TiRuNiAl (space group P4mm) was studied in PBEsol, where its second-order elastic constant C$_{13}$ equals 125.0 GPa, its second-order elastic constant C$_{33}$ equals 345.5 GPa, its second-order elastic constant C$_{44}$ equals 89.63 GPa, its Poisson's ratio ν$_{H}$ in the Hill approximation equals 0.291, its polycrystalline longitudinal sound velocity equals 6.652 km s⁻¹ and its polycrystalline shear wave velocity equals 3.614 km s⁻¹. Within MS-B86bl, NaAg$_{2}$AlF$_{6}$ (space group R$\bar{3}$) is found to have a formation enthalpy of -2.24 eV/atom. Cs$_{2}$Ba$_{2}$AsSb (space group P4mm) (2 GPa) was studied in PBEsol (remark: without LO-TO splitting), where its highest-frequency Γ mode without LO–TO splitting equals 136 cm-1. BaIrF6 (space group R-3m) (-1.5% biaxial strain in the (11-20) plane) was studied in r2SCAN, where its lattice constant a equals 7.444 Å, its c-axis length equals 7.141 Å, its ρ$_{calc}$ equals 6.346 g/cc, its average nearest-neighbor distance ⟨d$_{NN}$⟩ equals 2.036 Å, its shortest Ba–neighbor distance in the first coordination shell equals 2.717 Å and its longest Ba bond length in the first coordination shell equals 2.841 Å.